{"formula": "NaTe3", "sg": "C2/m", "xc": "PBEsol", "mean distance from the Na site to its 9 nearest neighbours [Å]": 3.531}